Computed values

DFT-HSE06 run on tetragonal CoPtRu2Al4 in P4mm, #99, using the CoPtNi2Al4 cell parameters finished: calculated band gap = 0.00 eV
DFT-HSE06 run on cubic In4Sn4Bi3Sb in P-43m, #215, under an applied pressure of 0.5 GPa finished: calculated band gap = 0.00 eV
DFT-PBEsol run on MnFe2Al in P4/mmm, on the lattice of MnFe2Ga finished: density of states within about 0.2 eV of the Fermi level = 0.856 states/eV per atom, mean Fermi velocity = 2.833 10⁵ m/s, spin polarisation near the Fermi level = 10.20 %, largest spin moment on one atom = 2.139 μB, magnetocrystalline anisotropy (positive for an easy axis) = -0.016 meV/atom, magnetocrystalline anisotropy per volume (positive for an easy axis) = -0.218 MJ/m³
mBJ run on BaSr2Ti3O9 in P-3m1, +0.8% biaxial strain in the (0001) plane finished: hole mass (harmonic mean over directions) = 1.367 m_e
DFT-r2SCAN run on tetragonal Fe4PdPtB4 in P4/m, #83, FM state finished: magnetic moment = 1.04 μB/atom
PET-MAD-S 1.6+D3(BJ) (machine-learned potential) run on monoclinic Ag2ZnSnSTe3 in Cm, #8 finished: bulk modulus = 48 GPa
DFT-HSE06 run on Li2AgF3 in P-3m1, at 4.5 GPa finished: change in volume = -5.532 %
DFT-r2SCAN run on tetragonal La2Bi4O8BrCl in I4/mmm, #139 finished: density = 7.724 g/cm³, mean distance to the nearest neighbour = 2.436 Å, lattice constant a = 5.610 Å, lattice constant c = 18.54 Å, mean distance from the Bi site to its 4 nearest neighbours = 2.253 Å
DFT (LDA) run on monoclinic SnGe5 in Cm, #8, under an applied pressure of 2 GPa finished: calculated band gap = 0.00 eV
DFT-PBEsol run on Ti2Zr2O in P4/mmm, -0.8% biaxial strain in the (110) plane finished: volume = 16.0 Å³/atom
DFT-r2SCAN run on trigonal SrHg5Bi4 in P-3m1, #164 finished: density of states within about 0.2 eV of the Fermi level = 0.365 states/eV per atom
SOGGA run on hexagonal CaCuBi in P63mc, #186 finished: volume = 22.7 Å³/atom
SevenNet-0 (machine-learned potential) run on V3AuN in Pm-3m finished: formation energy = -0.58 eV/atom
SCC-DFTB+LJ (tight binding) run on C18H12 in C2/c, at 1.5 GPa (remark: doubtful) finished: electron effective mass = 5.32 m_e
DFT-HSE06 run on orthorhombic Y2GaInN4 in Cmmm, #65, using the Y2ScInN4 cell parameters finished: calculated smallest direct gap = 0.868 eV
HISS run on orthorhombic Ni2AgCu5 in Pmm2, #25, -1% strain applied along the [100] axis finished: density of states within about 0.2 eV of the Fermi level = 0.273 states/eV per atom, energy relative to the unstrained cell = 0.574 meV/atom, uniaxial stress, positive in tension = -1.357 GPa
v2-sregTM run on rhombohedral NaFeAs2O6 in R3, #146 (remark: not the ground state) finished: magnetic moment = 0.50 μB/atom
DFT-PBEsol run on tetragonal Rb2NbSeCl5 in I4mm, #107 finished: onset of strong absorption (10 per μm) = 2.117 eV, reflectance at 589 nm = 24.07 %, refractive index at 589 nm = 2.845, extinction coefficient at 589 nm = 0.452, refractive index at 193 nm = 1.805, extinction coefficient at 193 nm = 0.602
r2SCAN+D3(BJ) run on trigonal Hf4TiSSe9 in P3m1, #156 (remark: doubtful: the gap is so narrow that the bands may be inverted) finished: hole mass (harmonic mean over directions) = 0.277 m_e
TM run on BaSiO3 in R-3m, -1.5% biaxial strain in the (0001) plane finished: calculated band gap = 4.19 eV
DFT-r2SCAN run on orthorhombic KAlTe2 in Immm, #71 finished: energy relative to the C2/c structure = 52.64 meV/atom
DFT-r2SCAN run on cubic Pb2TiSnO6 in Fm-3m, #225 finished: electron effective mass = 0.30 m_e
PBEsol+DMFT run on hexagonal CoWP2 in P63/mmc, #194 finished: largest lasting moment of a d shell in the paramagnet = 0.079 μB, largest instantaneous moment of a d shell = 1.313 μB, mass enhancement of the quasiparticles = 1.148
DFT-HSE06 run on orthorhombic Mg3OSe2 in Immm, #71 finished: formation energy = -1.60 eV/atom
TM run on tetragonal HfTiRuNi in P4mm, #99 finished: formation energy = -0.54 eV/atom
DFT (LDA) run on rhombohedral RuCo3GeSi3 in R3, #146 finished: formation energy = -0.59 eV/atom
DFT-PBEsol run on monoclinic CaTiP2O8 in C2/m, #12 (remark: doubtful) finished: electron effective mass = 2.32 m_e
HISS run on orthorhombic K2CuC2O6 in Fdd2, #43 finished: largest spin moment on one atom = 0.783 μB
PET-OMat-S (machine-learned potential) run on tetragonal Hf5MnRh4 in P4/mmm, #123 finished: lowest optical phonon at the zone centre (negative if imaginary) = 34.81 cm⁻¹
DFT-HSE06 run on orthorhombic AuRhGeS4 in Imma, #74, under biaxial strain of -0.75% in the (100) plane finished: longest distance from Au to its first shell of neighbours = 2.448 Å, strain normal to the (100) plane = 0.654 %
DFT-HSE06 run on orthorhombic ordered Au2Al0.5Ga0.5 in Pmc21, #26 finished: calculated band gap = 0.00 eV
DFT-r2SCAN run on tetragonal FePd2Zn in I4/mmm, #139, ++−− spin pattern finished: magnetic moment = 0.00 μB/atom